Computed values

With r2SCAN+rVV10, we obtain for a surface Hf atom (bonded to 4 O and 2 F, and to F of the adsorbate; 1.0 Å below the adsorbate-free surface's top heavy atom) beside intact adsorbed BF3 on F-terminated monoclinic HfO2(001) (7.6 bridging F/nm²) (adsorbate coverage of 0.95 per nm²) (remark: one of several forms of this termination; the surface is metastable, as it has a lower form) a length of the shortest hafnium–oxygen bond of 1.93 Å, a maximum Hf–O bond length of 2.28 Å, a length of the shortest hafnium–fluorine bond of 2.09 Å, a maximum Hf–F bond length of 2.17 Å and a d(Hf–F_ads) of 2.22 Å.